HSE06 gives thortveitite-type Ca2As2O7 [C2/m] an a of 7.056 Å, a unit-cell parameter b of 9.357 Å and a c lattice constant of 4.930 Å.